Computed values

Ba(PF6)F [P-1], (010) surface, ending in half a plane of F over F, from the bulk band edges by DFT-HSE06 -> EA 1.19 eV
CaAlTaO5 [C2/c], neutral Ta vacancy, Ta-rich by DFT-r2SCAN -> defect formation energy (no ionic relaxation) 20.81 eV, total magnetic moment change ΔM 1 μB
tetragonal As5Co5Ta4 [I-4, no. 82], arsenic-site selenium (Se_As), 2c (0, 0.5, 0.25) by r2SCAN with HSE06 band edges -> E(+1/0) - E_VBM 1.83 eV, E_CBM - E(+1/0) 0.05 eV
triclinic ordered Ga0.5Al1.5O3 [P-1, no. 2], aluminum vacancy (V_Al), 2i, frac. coords. 0.32 0.08 0.68, growth conditions minimizing the defect's E_form by r2SCAN with HSE06 band edges -> E_f(q = +2, EF = E_VBM) 4.92 eV, E_f(q = +1, EF = E_VBM) 5.76 eV, E_f(q = -2, EF = E_VBM) 9.59 eV, E_f(q = -3, EF = E_VBM) 12.51 eV